{"formula": "Sc3Se4", "sg": "C2/m", "xc": "r²SCAN", "states at the Fermi level [per eV per atom]": 0.34}
{"formula": "Ti4VNi3", "sg": "P4/mmm, #123", "xc": "r²SCAN", "states at the Fermi level [per eV per atom]": 1.12}
{"formula": "Ca2YNi4Ga2", "sg": "C2/m", "xc": "r²SCAN", "states at the Fermi level [per eV per atom]": 0.62}
{"formula": "Y6SnSi2", "sg": "Immm, #71", "xc": "r²SCAN", "states at the Fermi level [per eV per atom]": 0.49}